disodium triselenide (Na2Se3) [#36]; PET-MAD-S 1.6 (machine-learned potential); volume: 25 Å3/atom